Calculations on a step kink (step edge ∥ [-111]) on the (211) surface of Mo (space group Im-3m) (kinked (15 5 8) surface without reconstruction, kink separation 8.1 Å, terraces of width 10.6 Å, 7-coordinate molybdenum atom counting bonds up to 3.25 Å) with DFT (PBEsol) yield an atomic shift from the bulk-truncated position perpendicular to the vicinal plane (positive toward the vacuum) of -0.23 angstrom, an average relative bond-length change Δd/d_bulk of -3.8 % and an εd − EF (occupied states only) of -2.12 eV.